Simulation summary

According to PBEsol+DMFT, Rh1 Ru1 (Pmma) has a largest screened d-shell local moment in the paramagnetic phase of 0.153 μ_B, a max. d-shell μ_inst of 1.614 μ_B and a m*/m_band of 1.219.
According to r²SCANh, Br4 Te4 Ti1 Zr1 (C2) has a calculated E_g (direct) of 0.933 eV.
According to Stillinger-Weber (force field), S1 Se2 Te2 Zn5 (R3m) has a bulk elastic modulus of 87 GPa.
At the MACE-MPA-0 (machine-learned potential) level, Ga1 N1 Sr1 (P4/nmm) (remark: without LO-TO splitting) shows an ω_max(Γ) of 617 cm⁻¹.
According to DFT-HSE06, F6 In1 Zn1 (R-3) (shear strain of +1.8% between the [0001] and [1-100] directions) has a calculated bandgap energy of 0.00 eV.
At the SOGGA11-X level, Ba1 Ca1 S2 (R-3m) shows a calculated bandgap energy of 4.88 eV.
At the MACE-MPA-0 (machine-learned potential) level, Bi2 Eu1 K3 S6 (C2/m) shows a G_VRH of 22.98 GPa, a Young's modulus (Voigt–Reuss–Hill average) of 56.59 GPa, a Hill-averaged Poisson ratio of 0.231, a longitudinal wave speed c_L in a polycrystal of 3.883 km/s, a v_t (polycrystal) of 2.295 km/s and a Θ_D (elastic) of 249.6 K.
At the PET-MAD-S 1.6+D3(BJ) (machine-learned potential) level, Al3 In1 Se4 (P6_3mc) shows a lowest ω_opt(Γ) (< 0 if imaginary) of 12.20 cm⁻¹.
According to PET-OMat-S (machine-learned potential), hcp Co (+1% uniaxial strain parallel to [1-100]) has a lowest ω_opt(Γ) (< 0 if imaginary) of 151.8 cm⁻¹.
At the WC level, Mo5 Nb3 (P4/mmm) (cell parameters taken from Ta5Nb3) shows a calculated bandgap energy of 0.00 eV.
At the r²SCAN+D3(BJ) level, Al1 B2 N3 (Cmc2_1) (at p = 4 GPa) shows an atomic volume of 7.1 A^3/atom.
According to DFT (LDA), Al2 N3 Sc1 (I-4m2) (-2.25% uniaxial strain parallel to [100]) has a calculated E_g (direct) of 2.209 eV.
According to DFT-r2SCAN, As2 Be1 Si1 (I-42d) (cell parameters taken from BeSiP2) has a ⟨d_NN⟩ of 2.181 Å and an average As-site bond length (4 nearest neighbors) of 2.214 Å.
At the DFT-PBEsol level, Al1 Ga5 N6 (Pmm2) shows a static dielectric constant κ of 10.1.
At the HSEsol level, Nb1 Pt1 (P4/nmm) shows a calculated bandgap energy of 0.00 eV. In the lab, Nb1 Pt1 (phase not stated) shows a band gap of 0 eV (a metal, no gap).
At the vdW-DF level, KMoCl6 (R-3) shows a magnetic moment per atom of 0.12 μ_B/atom.
According to DFT-PBEsol, Al6 As4 In1 Sb3 (C2/m) (at p = 4 GPa) has an atomic volume of 19.8 A^3/atom.
At the DFT-r2SCAN level, Cs1 Li1 Rb1 Sb1 (P2_1/m) shows a lowest ω_opt(Γ) (< 0 if imaginary) of 36.99 cm⁻¹, a relative permittivity ε_r (electronic contribution, averaged over directions) of 5.552 and an orientationally averaged refractive index in the long-wavelength limit of 2.356.
At the DFT-r2SCAN level, Al1 Ba3 In3 Pt3 Zn2 (Cm) shows a density of 7.770 g/cm³, a ⟨d_NN⟩ of 2.863 Å, an a-axis lattice constant of 7.826 Å, a b lattice parameter of 13.55 Å, a lattice constant c of 6.582 Å and an interaxial angle β in the conventional cell of 113.4 deg.
According to DFT-PBEsol, Ni1 Rh1 Zn2 (P4/mmm) has an atomic volume of 12.4 A^3/atom.
According to PET-OMAD-S (machine-learned potential), LaPtIn3 (I4mm) (+2% biaxial strain in the (001) plane, other dimensions held) (remark: doubtful: it relaxed to a cell whose proportions differ from the given one's by over 8%) has a lowest ω_opt(Γ) (< 0 if imaginary) of 24.08 cm⁻¹.
According to GFN1-xTB (tight binding), Ge2 Si1 Sn1 (P3m1) (remark: without LO-TO splitting) has an ω_max(Γ) of 345 cm⁻¹.
At the MACE-MPA-0 (machine-learned potential) level, Hf2 Mn1 Ti3 (R-3m) (remark: without LO-TO splitting) shows an ω_max(Γ) of 262 cm⁻¹.
According to DFT-HSE06, Mg1 Rh2 W1 (P4/mmm) ((100)-plane biaxial strain: +1.5%) has a lowest ω_opt(Γ) (< 0 if imaginary) of 124.6 cm⁻¹.